[r²SCAN+rVV10//rev-vdW-DF2] CH2C(OH)CHCO adsorbed on Pt(111) (remark: the same calculation in rev-vdW-DF2 missed its lab check): adsorption energy, with more negative values meaning stronger binding = -3.37 eV, ΔE_f (vs. CH4(g), H2O(g), H2(g)) = 4.45 eV
[r²SCAN+rVV10] amorphous Si3N4 with F and NH surface densities of 4.3 and 4.3 nm⁻², respectively, etch step (*N)2SiF2 + HF(g) + NH3(g) → (*N)SiF3 + *NH + NH3(g) (HF breaking the Si-N back bond, with NH3 as the proton's relay; once the site has reacted with 1 HF), cleavage of the 1.72 Å bond of the Si initially coordinated by F at 1.58 and 1.58 Å and N at 1.72 and 1.74 Å, cell area 1.16 nm² (remark: not checked against measurements; one patch of a glass that a learned potential made; one site of one small amorphous model; the surface is metastable, as it has a lower form): reaction energy E_rxn (separated reactants to separated products, best of the sites sampled) = -1.53 eV
[PBE0-D3(BJ)//ωB97X-D3(BJ)] the gas-phase dissociative electron attachment e⁻ + tBuNH2 → tBu + NH2⁻, parent molecule: tert-butylamine (remark: not checked against measurements): 0 K thermochemical threshold energy = 2.86 eV
[r²SCAN+rVV10] otherwise H-covered Ge(001)-2×1, with its top layer of Si, loss peak (mostly the Si-H stretch of SiH2 bonded to two Ge) in the infrared difference spectrum (after less before, reacting groups only, field normal to the surface, 20 cm-1 line width) of the step Cl* + H* → HCl(g) (with both atoms from the first of two neighbouring top atoms that aren't dimerised (SiH-Cl and SiH-H); each site atom also has an outer H), cell area 2.6 nm² (remark: not checked against measurements; this method's intensities are noisy on Si and Ge, and weak ones by twofold or more; the product may have lower forms): loss of infrared intensity per cell, expressed as that of a single line of equal height = 4.4 km/mol